Ga3AlN4 (I-42m), -1.2% biaxial strain in the (001) plane; r²SCAN; strain-induced change in total energy 2.971 meV per atom; mean in-plane normal stress in the tension-positive convention -3.464 GPa
Sc₂AsSe (#123); HSE06; near-Fermi-level density of states (DOS, window half-width ≈ 0.2 eV) 0.271 states/eV per atom; Fermi-surface average of vF 8.596 10⁵ m/s
B3N2As (I-4m2), +2.25% uniaxial strain along [110]; r²SCAN (remark: without LO-TO splitting); ω_max(Γ) 996 cm-1
Ti₅WZn₂ (#139); r²SCAN; cell length a 4.493 Å; c 12.65 Å; density ρ 7.201 g/cm³; mean NN distance 2.744 Å